Simulation summary

DFT-r2SCAN predicts that the lutetium silver copper sulfide Lu2AgCuS4 (space group P3m1, no. 156) has an atomic volume of 21 A^3/atom.

r²SCAN+rVV10 gives the lithium copper scandium selenide LiCuSc2Se4 (space group Pm, no. 6) an atomic volume of 21 A^3/atom.

r²SCAN+rVV10 predicts that the indium thorium selenide In2ThSe3 (space group C2/m, no. 12) has an atomic volume of 31 A^3/atom.

r²SCAN+rVV10 predicts that intermetallic ZrInBi (space group P4/nmm, no. 129) has an atomic volume of 25 A^3/atom.